Q: What does PBE+D4 give for Na₆O₂BrI (space group P4/mmm) (+1% biaxial (100) strain at constant perpendicular cell length)?
A: The computed band gap is 1.84 eV.

Q: What does DFT (PBE) give for Cu₂Mg (space group I4/mmm) (uniaxially strained by -3% along [100])?
A: The density of states within about 0.2 eV of the Fermi level is 0.323 states/eV per atom, the mean Fermi velocity is 10.46 10⁵ m/s and the uniaxial stress, positive in tension is 0.350 GPa.

Task: estimate the DFT (PBEsol) result for Hf₂SrPbO₆ (space group Fm-3m).
Answer: volume 13.9 Å³/atom

Q: What does DFT (PBE) give for high quartz (silicon(IV) oxide) (+1.6% biaxial strain parallel to (11-20))?
A: The lattice constant a is 5.148 Å, the lattice constant c is 5.677 Å, the density is 2.335 g/cm³, the mean distance to the nearest neighbour is 1.629 Å, the shortest distance from Si to its first shell of neighbours is 1.626 Å and the longest distance from Si to its first shell of neighbours is 1.632 Å.
Measurements on unstrained SiO2 (high quartz (hexagonal), P6222) find a = 5.01, c = 5.47 Å (high-temperature form). Measurements on unstrained SiO2 (β-quartz, P6222) find a density of 2.533 g/cm³.

Task: estimate the DFT (PBE) result for Pb₄GeSeTe₄ (space group R3m).
Answer: computed smallest direct gap 0.508 eV

Q: What does DFT (PBE) give for silver plumbite (space group C2/c)?
A: The electron effective mass is 0.58 m_e.

Task: estimate the DFT (r2SCAN) result for zirconium monosilicide (space group Cmmm).
Answer: density of states within about 0.2 eV of the Fermi level 0.406 states/eV per atom

Task: estimate the PBE0@PBE result for LiBSiS4 (space group I-4).
Answer: computed smallest direct gap 4.664 eV